## Mg3CdTe4 (P-43m)
r2SCAN+rVV10 results
mean electron mass: 0.20 m_e

## As1 Be1 P1 Si1 (Cc)
r2SCAN meta-GGA results
mean electron mass: 0.38 m_e

## N2 O11 Zr7 (P1)
r2SCAN meta-GGA results
mean electron mass: 7.90 m_e

## La7OsBr12 (R-3)
r2SCAN+rVV10 results
mean electron mass: 0.66 m_e

## C1 Cu1 F1 K1 O3 (Pmc21)
r2SCAN meta-GGA results
mean electron mass: 5.90 m_e

## Fr3RhH6 (Fm-3m)
r2SCAN meta-GGA results
mean electron mass: 0.56 m_e

## beta-Na3AlF6 (Immm)
r2SCAN meta-GGA results
mean electron mass: 0.60 m_e

## Mo1 O4 Sr2 (Pbca)
r2SCAN+U results
mean electron mass: 3.00 m_e